Calculated properties

Cu3AgPb2Te6 in P1
functional: HSE
remark: doubtful: it includes the strain energy of another functional's geometry
E_form: -0.15 eV/atom

Mg2Cd2S3Se in P4/mmm
functional: rMS-RPBEl
E_form: -0.86 eV/atom

Pb6S2TeSe3 in Cm
functional: GGA-PBEsol
E_form: -0.51 eV/atom

Ta2CdBr6 in C2/m
functional: rev-vdW-DF2
E_form: -0.88 eV/atom